Calculated properties

1. amorphous InGaZnO4 (a-InGaZnO4), O atom (bonded to 1 In and 3 Zn at 1.96 to 2.09 Å), sample 5, generated by quenching, no defect introduced: LAK on r²SCAN geometries (remark: such values missed their lab check; a learned potential made the glass) quadrupole coupling C_Q of ¹⁷O -2.30 MHz